Calculations on HfSnS4 [P-3m1] with rev-vdW-DF2 yield an electron effective mass of 0.52 m_e. Calculations on SnClI [Pnma] with vdW-DF2 yield an electron effective mass of 0.53 m_e. Calculations on B2 CaO (under 6 GPa) with WC (remark: doubtful: the pseudopotential, basis or grid may have caused an error) yield an electron effective mass of 0.53 m_e. Experiment gives CaO (phase not stated) at ambient pressure an electron mass of 0.68 m_e (700 to 800 K, polaron, Hall mobility). With r2SCAN, we obtain for Rb2PbF2I4 [I4/mmm] (on the lattice of Cs2PbF2I4) an electron effective mass of 0.45 m_e. Calculations on SnPb<sub>2</sub>SrTe<sub>4</sub> [P4/mmm] with HLE17 yield an electron effective mass of 0.24 m_e. Calculations on Bi<sub>2</sub>S<sub>2</sub>Se [Immm] with LDA (remark: doubtful) yield an electron effective mass of 0.13 m_e. With TASK, we obtain for PtN<sub>2</sub> [Pa-3] ((001)-plane biaxial strain: +1.6%) an electron effective mass of 0.49 m_e. Calculations on Ga3AlN3P [R3m] with PBEsol (remark: doubtful: the gap is so narrow that the bands may be inverted) yield an electron effective mass of 0.24 m_e.